Simulation summary

Within PBE+D3(BJ), HfZrS₂Te₂ [Pm] is found to have a mean interlayer spacing ⟨d⟩ of 6.215 angstrom.

A 2D slab of ordered GaTe₀.₅Se₀.₅ [Cm] (2 layers) was studied in PBE+D3(BJ) (remark: doubtful), where its mean interlayer spacing ⟨d⟩ equals 5.703 angstrom.